First-principles data

[r²SCAN on r²SCAN+rVV10 geometries] bare C54-TiSi2(001), surface Ti atom (bonded to H and 8 Si, and to Si of the adsorbate; level with the adsorbate-free surface's top heavy atom) beside reacted SiH2Cl2 (split into SiH2 (on Si and Ti) and 2 × Cl (on Ti)), coverage 0.64 per nm² (remark: the thin slab distorts; the surface is metastable, as it has a lower form; other products may be lower): Bader charge on Ti in the ground state = 1.28 e, final-state partial charge on Ti from Bader analysis, including the charge of the core hole = 0.88 e